1. Sb2STe2 (space group P2/m), +2% axial strain in the [010] direction: rev-vdW-DF2 atomic volume 30.2 Å^3/atom
2. La4Ag5Au (space group Amm2): DFT-PBEsol atomic volume 24.9 Å^3/atom
3. SnIn2GeP4 (space group Fmm2), +3% biaxial strain parallel to (001): DFT-HSE06 electronic DOS in a window of about ±0.2 eV centered on the Fermi energy 0.064 states/eV per atom
4. Zr6GeBi2 (space group P-62c): DFT-r2SCAN density ρ 8.390 g/cc, mean nearest-neighbor separation 2.899 Å, cell length a 7.683 Å, length of lattice vector c 8.037 Å
5. B1 chromium monocarbide, -2% biaxial strain parallel to (001): WC (remark: doubtful) total magnetic moment per atom 0.00 Bohr magnetons per atom
6. BeGeN2 (space group I-42d): DFT-PBEsol elastic constant C13 140.0 GPa, elastic constant C33 343.7 GPa, elastic constant C44 196.6 GPa, isotropic Poisson ratio (VRH) 0.210, longitudinal sound velocity v_l (polycrystalline) 8.951 km/s, aggregate shear-wave velocity V_S 5.422 km/s
7. CsCaSbCl6 (space group P312): DFT-HSE06 ΔH_f -1.74 eV per atom
8. Pd3Cu2In2 (space group R-3m), +1% biaxial strain in the (0001) plane: SevenNet-0 (machine-learned potential) strain energy 2.282 meV per atom, mean in-plane stress (negative in compression) 2.204 GPa
9. Fe4Pt5Ni (space group P4/mmm), pressure: 3 GPa: DFT-r2SCAN theoretical band-gap energy 0.00 eV
10. Co2Pt3 (space group C2/m): MACE-MPA-0 (machine-learned potential) atomic volume 14.0 Å^3/atom
11. La2Si2O7 (space group C2/m): DFT-PBEsol theoretical band-gap energy 4.52 eV
12. Sc4SiGeO10 (space group I-4m2), +3% shear strain between [110] and [001]: DFT-HSE06 theoretical E_g (direct) 4.604 eV, strain energy 3.214 meV per atom, τ 2.674 GPa
13. NbWMo6 (space group P4/mmm): DFT-HSE06 theoretical band-gap energy 0.00 eV
14. Na5InF8 (space group R-3m), started as C2/m: PET-MAD-S 1.6 (machine-learned potential) atomic volume 14.7 Å^3/atom
15. Pd3Pt3Ge8 (space group P2/m), P2/m order with 100% unlike pairs: DFT-PBEsol electronic DOS in a window of about ±0.4 eV centered on the Fermi energy 0.347 states/eV per atom
16. FePd3 (space group Pmmn), parallel spin alignment: SOGGA theoretical band-gap energy 0.00 eV [experiment: FePd3 (Pm-3m): band gap = 0 eV (a metal, no gap)]
17. InAl3Sb3As (space group P3m1), +1% biaxial strain parallel to (11-20): PET-MAD-S 1.6 (machine-learned potential) atomic volume 29.4 Å^3/atom
18. ZrCoGe2 (space group P4/nmm): SevenNet-0 (machine-learned potential) ΔH_f -0.63 eV per atom
19. Hf2TaW6 (space group C2/m): DFT-HSE06 theoretical band-gap energy 0.00 eV
20. Pb5Bi2OSe (space group P4/mmm): HSE03 theoretical band-gap energy 0.00 eV
21. VPdTe4 (space group Cm): optB88-vdW theoretical band-gap energy 0.00 eV
22. Mg4PdCu2 (space group R-3m): WC (remark: doubtful: it includes the strain energy of another functional's geometry) ΔH_f -0.24 eV per atom
23. FePt3 (space group I4/mmm), -0.75% biaxial strain parallel to (001): DFT-HSE06 theoretical band-gap energy 0.00 eV
24. Ca2Ti2O5 (space group P4/mmm), at the lattice parameters of Sr2Ti2O5: DFT-HSE06 electronic DOS in a window of about ±0.2 eV centered on the Fermi energy 0.142 states/eV per atom, elastic constant C11 272.1 GPa, elastic constant C12 139.2 GPa, elastic constant C13 51.84 GPa, elastic constant C33 126.0 GPa, elastic constant C44 -68.87 GPa